Computed values

According to HSE06 ΔSCF on r²SCAN geometries, an In atom (with a share of the trapped electrons; neighbours O at 2.09, 2.16, 2.18 and 2.19 Å; nearest metal Ga at 2.88 Å; 1.9 Å from the defect) at an O vacancy (charge 0; the missing O was bonded to 2 In, 1 Ga and 1 Zn; nearest metals Ga at 1.6 Å, In at 1.9 Å, Zn at 2.0 Å, In at 2.3 Å and In at 3.6 Å) in melt-quenched amorphous InGaZnO₄ (quench rate 270 K/ps) (remark: not checked against measurements; a learned potential made the glass) has a core-level In 3d binding-energy shift (relative to its element's mean in the defect-free film) of -0.21 eV. At the PBEsol ΔSCF on HSE06 geometries level, an In atom (bonded to 1 H at 1.76 Å, 1 O at 2.24 Å and 2 As at 2.57 to 2.63 Å; 1.0 Å into the InAs from the interface) in a stack of HfO2 on In-terminated InAs(001) (remark: atoms' shifts narrowly missed their lab check; one small model of the interface) shows a core-level In 3d binding-energy shift (relative to the mean line inside the InAs) of -0.09 eV, an initial-state part of the In 3d shift (relative to the mean line inside the InAs) of -0.31 eV and a final-state (screening) part of the In 3d shift (relative to the mean line inside the InAs) of 0.22 eV. At the HSE06 ΔSCF on r²SCAN geometries level, V_P in zinc-blende indium monophosphide (charge +3, atom: In with 3 P at 2.49 Å, 3.1 Å from the defect) (remark: such values missed their lab check, which had only other elements; one k-point can split like atoms by about 0.3 eV) shows a core-level In 3d binding-energy shift (relative to the perfect crystal) of 1.34 eV. At the LAK ΔSCF on r²SCAN geometries level, an In atom (neighbours O at 2.05, 2.06, 2.08 and 2.09 Å; nearest metal In at 3.29 Å; 2.22 Å from the defect) at an O vacancy (charge +2; the missing O was bonded to 3 In and 1 Ga; nearest metals In at 2.2 Å, Ga at 2.3 Å, In at 2.5 Å, In at 2.6 Å and Ga at 3.8 Å) in amorphous ternary oxide containing indium and gallium in a mole ratio of 1 to 1 (remark: not checked against measurements; a learned potential made the glass; without the cell's charged background, about 0.2 eV higher per unit of positive charge) shows a core-level In 3d binding-energy shift (relative to its element's mean in the defect-free film) of 0.88 eV. At the r²SCAN ΔSCF level, an In atom (neighbours O at 2.11, 2.15, 2.16, 2.17, 2.25 and 2.29 Å; nearest metal Zn at 2.95 Å) in amorphous In-Ga-Zn oxide (In:Ga:Zn = 5:1:6) (defect-free, quenched sample 2) (remark: not checked against measurements; a learned potential made the glass) shows a core-level In 3d binding-energy shift (relative to its element's mean in the defect-free film) of -0.06 eV. At the PBEsol ΔSCF on HSE06 geometries level, an In atom (bonded to 1 H at 1.70 Å, 1 O at 2.13 Å and 2 As at 2.60 to 2.61 Å; 0.8 Å into the InAs from the interface) in a stack of In-terminated InAs(001) capped with Al₂O₃ (remark: atoms' shifts narrowly missed their lab check; one small model of the interface) shows a core-level In 3d binding-energy shift (relative to the mean line inside the InAs) of -0.32 eV, an initial-state part of the In 3d shift (relative to the mean line inside the InAs) of -0.62 eV and a final-state (screening) part of the In 3d shift (relative to the mean line inside the InAs) of 0.30 eV. According to LAK ΔSCF on r²SCAN geometries, an In atom (with a share of the trapped electrons; neighbours O at 2.10, 2.25, 2.27 and 2.29 Å; nearest metal Ga at 2.88 Å; 1.88 Å from the defect) at an O vacancy (charge 0; the missing O was bonded to 2 In and 2 Ga; nearest metals In at 1.9 Å, Ga at 2.2 Å, In at 2.3 Å, Ga at 2.4 Å and In at 2.9 Å) in amorphous InGaZnO_x (In/Ga/Zn molar ratio 3/2/1) (remark: not checked against measurements; a learned potential made the glass) has a core-level In 3d binding-energy shift (relative to its element's mean in the defect-free film) of -0.71 eV. According to LAK ΔSCF on r²SCAN geometries, an In atom (with a share of the trapped electrons; neighbours O at 2.16, 2.21, 2.33, 2.34 and 2.46 Å; nearest metal In at 2.84 Å; 3.48 Å from the defect) at interstitial H (charge -1; as a hydroxyl; nearest metals Zn at 2.5 Å, Zn at 2.6 Å, Zn at 2.6 Å, In at 2.9 Å and In at 2.9 Å) in amorphous InGaZnO_x (In/Ga/Zn molar ratio 5/1/3) (remark: not checked against measurements; a learned potential made the glass; metals trap two of the electrons, and in HSE06 such forms are almost never as stable as charge +1; includes a lasting rearrangement of the glass; without the cell's charged background, about 0.2 eV higher per unit of positive charge) has a core-level In 3d binding-energy shift (relative to its element's mean in the defect-free film) of -0.06 eV.